At the HSE06 level, ordered Al0.5Ga0.5N [P-4m2] (superlattice period 2 + 2) shows a calculated Eg of 4.07 eV.